Crystal, Symmetry, Case, Theory, Remark, Result
α-quartz SiO2, P3221, "interstitial N, charge -1", r2SCAN meta-GGA, such values missed their lab check, "O 1s initial-state CLS (binding-energy scale, perfect-crystal reference) of one atom at a distance of 0.7 Å from the defect centre -1.57 eV; O 1s initial-state CLS (binding-energy scale, perfect-crystal reference) of one atom at a distance of 2.6 Å from the defect centre -1.41 eV; O 1s initial-state CLS (binding-energy scale, perfect-crystal reference) of one atom at a distance of 2.7 Å from the defect centre -0.77 eV; initial-state ΔBE(O 1s) w.r.t. perfect crystal (one atom at r = 2.8 Å from defect center, 3rd highest value of 3 site types at this r) -1.54 eV; O 1s BE(defective) − BE(pristine), initial state only, single atom, 2nd highest value of 3 kinds of site at 2.8 Å from the defect centre -0.91 eV; oxygen 1s initial-state core-level shift (CLS) in binding energy with respect to the pristine crystal, for the one atom with the highest value among 3 inequivalent types 2.8 Å from the center of the defect -0.85 eV"
IGZO (InGaZnO₄), P2/m, "indium antisite on the zinc site, Ga and Zn ordered in rows, charge +1", r2SCAN meta-GGA, such values missed their lab check, "average change in oxygen 1s binding energy from its perfect-crystal value for 4 atoms 2.1 Å from the defect center (initial-state approximation) 0.66 eV; O 1s initial-state CLS (binding-energy scale, perfect-crystal reference) of one atom at a distance of 2.2 Å from the defect centre 0.92 eV"
baddeleyite (zirconia), -, "tellurium at the oxygen position, charge 0, on the O site with 3 Zr at 2.05 to 2.16 Å", r2SCAN meta-GGA, such values missed their lab check, "O 1s initial-state CLS (binding-energy scale, perfect-crystal reference) of one atom at a distance of 3.1 Å from the defect centre 0.03 eV; O 1s initial-state CLS (binding-energy scale, perfect-crystal reference) of one atom at a distance of 3.2 Å from the defect centre 0.19 eV; O 1s initial-state CLS (binding-energy scale, perfect-crystal reference) of one atom at a distance of 4.2 Å from the defect centre 0.25 eV; O 1s initial-state CLS (binding-energy scale, perfect-crystal reference) of one atom at a distance of 4.4 Å from the defect centre 0.34 eV; O 1s initial-state CLS (binding-energy scale, perfect-crystal reference) of one atom at a distance of 4.5 Å from the defect centre 0.22 eV"
monoclinic hafnium oxide, P2₁/c, "tungsten at the hafnium position, charge +2", r2SCAN meta-GGA, such values missed their lab check, "initial-state O 1s core-level binding-energy shift relative to the perfect crystal (single atom 1.9 Å from the defect center, lower value of the 2 inequivalent sites at that distance) 1.43 eV; initial-state chemical shift of the oxygen 1s binding energy, referenced to the perfect lattice, for the atom with the higher value of 2 distinct kinds lying 1.9 Å from the centre of the defect 1.76 eV; initial-state ΔBE(O 1s) w.r.t. perfect crystal (one atom at r = 2.0 Å from defect center, 3rd highest value of 3 site types at this r) 1.07 eV; O 1s BE(defective) − BE(pristine), initial state only, single atom, 2nd highest value of 3 kinds of site at 2.0 Å from the defect centre 1.15 eV; oxygen 1s initial-state core-level shift (CLS) in binding energy with respect to the pristine crystal, for the one atom with the highest value among 3 inequivalent types 2.0 Å from the center of the defect 1.22 eV; initial-state O 1s core-level binding-energy shift relative to the perfect crystal (single atom 2.2 Å from the defect center, lower value of the 2 inequivalent sites at that distance) 0.62 eV"
HZO (HfZrO₄), Pc, "gold at the hafnium position, polar orthorhombic phase, Hf and Zr in alternate (001) planes, charge -3", r2SCAN meta-GGA, such values missed their lab check, "O 1s initial-state CLS (binding-energy scale, perfect-crystal reference) of one atom at a distance of 2.1 Å from the defect centre 0.05 eV; O 1s initial-state CLS (binding-energy scale, perfect-crystal reference) of one atom at a distance of 2.3 Å from the defect centre 0.12 eV; initial-state O 1s core-level binding-energy shift relative to the perfect crystal (single atom 2.4 Å from the defect center, lower value of the 2 inequivalent sites at that distance) -0.94 eV; initial-state chemical shift of the oxygen 1s binding energy, referenced to the perfect lattice, for the atom with the higher value of 2 distinct kinds lying 2.4 Å from the centre of the defect -0.83 eV; O 1s initial-state CLS (binding-energy scale, perfect-crystal reference) of one atom at a distance of 2.6 Å from the defect centre -0.89 eV; O 1s initial-state CLS (binding-energy scale, perfect-crystal reference) of one atom at a distance of 2.8 Å from the defect centre -0.92 eV"
alpha-Al2O3, R-3c, "interstitial Ni, charge 0", r2SCAN meta-GGA, such values missed their lab check, "O 1s initial-state CLS (binding-energy scale, perfect-crystal reference) of one atom at a distance of 2.8 Å from the defect centre 0.04 eV; O 1s initial-state CLS (binding-energy scale, perfect-crystal reference) of one atom at a distance of 3.4 Å from the defect centre 0.19 eV; O 1s initial-state CLS (binding-energy scale, perfect-crystal reference) of one atom at a distance of 3.8 Å from the defect centre 0.24 eV; O 1s initial-state CLS (binding-energy scale, perfect-crystal reference) of one atom at a distance of 3.9 Å from the defect centre 0.15 eV; O 1s initial-state CLS (binding-energy scale, perfect-crystal reference) of one atom at a distance of 4.0 Å from the defect centre 0.13 eV"
beta-gallium oxide, -, "gallium interstitial paired with carbon at the oxygen position, charge +3, on the Ga site with 4 O at 1.84 to 1.87 Å and the O site with 3 Ga at 1.84 to 1.94 Å", r2SCAN meta-GGA, such values missed their lab check, "O 1s initial-state CLS (binding-energy scale, perfect-crystal reference) of one atom at a distance of 1.8 Å from the defect centre 2.48 eV; O 1s initial-state CLS (binding-energy scale, perfect-crystal reference) of one atom at a distance of 2.1 Å from the defect centre 1.24 eV; O 1s initial-state CLS (binding-energy scale, perfect-crystal reference) of one atom at a distance of 2.4 Å from the defect centre 0.72 eV; O 1s initial-state CLS (binding-energy scale, perfect-crystal reference) of one atom at a distance of 2.7 Å from the defect centre 3.11 eV; O 1s initial-state CLS (binding-energy scale, perfect-crystal reference) of one atom at a distance of 3.0 Å from the defect centre 1.53 eV; O 1s initial-state CLS (binding-energy scale, perfect-crystal reference) of one atom at a distance of 3.2 Å from the defect centre 1.70 eV"